Simulation summary

Q: What does HSEsol give for Cs3RbSe12 in P1 (remark: doubtful: it includes the strain energy of another functional's geometry)?
A: The mixing enthalpy with respect to P-1 CsSe3 and P-1 RbSe3 is 0.793 meV per atom.

Q: What does MS-B86bl give for ordered Cs0.25Rb0.75Se3 in P1 (remark: doubtful: it includes the strain energy of another functional's geometry)?
A: The mixing enthalpy with respect to P-1 CsSe3 and P-1 RbSe3 is 1.463 meV per atom.